First-principles data

Calculations on the (100) facet of Zr₂Co₂Sn (Cmmm) (film thickness 3.9 Å) with HSE06 hybrid DFT yield a work function φ of 3.80 eV. With r2SCAN meta-GGA, we obtain for the (010) facet of Ti₂VN₃ (P2₁/m) (film thickness 4.4 Å) a work function φ of 3.42 eV. Calculations on Ta₃Nb₂Pt (Cmmm) with MGGAC yield a mean density of states in a window of roughly ±0.4 eV centred on EF of 0.773 states/eV per atom. Calculations on a silver atom occupying a gold lattice site in YPtAuIn (F4̄3m) (1-in-8 replacement) with MVS yield a mean density of states in a window of roughly ±0.4 eV centred on EF of 0.463 states/eV per atom. With r2SCAN meta-GGA, we obtain for Rb₃K₃Cd₆As₄P₂ (C2/m) a directionally averaged hole effective mass (harmonic mean) of 0.073 m_e and an energy of mixing ΔE_mix (reference states: RbKCd₂P₂ and RbKCd₂As₂, both in space group P3̄m1) of 0.299 meV per atom. Calculations on HfAu₄Ga (Cmmm) with SevenNet-l3i5 (machine-learned potential) yield a formation enthalpy of -0.35 eV atom⁻¹. With HSE06 hybrid DFT, we obtain for the (101̄0) facet of WCr₂ (P6₃/mmc) (film thickness 12.4 Å) (remark: doubtful: it includes the strain energy of another functional's geometry) a surface energy of 3.46 J m-2. Calculations on the (112̄0) facet of SrMgAuAg (R3m) (film thickness 11.7 Å) with r²SCAN+SOC yield a mean density of states in a window of roughly ±0.2 eV centred on EF of 0.388 states/eV per atom. With DFT (PBEsol), we obtain for AgIn₄ (I4/mmm) an average volume per atom of 23.2 A^3/atom. Calculations on a neutral palladium-on-phosphorus antisite defect (4-fold site) in Ca₂Pt₂Pd₂P₃ (I4̄m2) (36-atom host supercell) with r2SCAN meta-GGA yield a mean radial shift ⟨Δr⟩ of the defect's first neighbours (negative if inward) of 0.263 angstrom and a maximum atomic displacement in the host lattice of 0.268 angstrom. Calculations on Ta₂Sn₄Pt₂PSe₁₅ (P3m1) (long dopant–dopant distance) with SevenNet-l3i5 (machine-learned potential) (remark: doubtful: it includes the strain energy of another functional's geometry) yield a pair binding energy (negative = bound) of 0.644 eV. With r2SCAN meta-GGA, we obtain for a neutral Ti-on-In antisite in Ti6InBi (Amm2) (32-atom cell, from the pure elements) a defect formation enthalpy ΔHf of 0.89 eV. Calculations on CrTeSe₄ (P2/m) with rev-vdW-DF2 yield a mean density of states in a window of roughly ±0.4 eV centred on EF of 0.349 states/eV per atom, an electron spin polarization in an energy window around EF of 49.98 %, a largest single-site spin moment (m_max) of 2.565 Bohr magnetons and an energy of mixing ΔE_mix (reference states: TeSe₂ and CrSe₂, both in space group P3̄m1) of 16.31 meV per atom. Calculations on the (110) facet of ordered In₀.₅Ga₀.₅Bi (C2/m) (film thickness 8.5 Å) with HSE12s (remark: doubtful) yield a mean density of states in a window of roughly ±0.2 eV centred on EF of 0.433 states/eV per atom. Calculations on the (100) facet of SrPdCuAsSb (P4/nmm) (film thickness 4.5 Å) with vdW-DF3-opt1 (remark: doubtful) yield a mean density of states in a window of roughly ±0.2 eV centred on EF of 0.463 states/eV per atom. Calculations on Sn substituting for Cr (site 1 of 2) in MnCr2TiSe6 (R3) (1 in 6) with PET-OMat-S (machine-learned potential) yield a substitutional energy of 0.68 eV.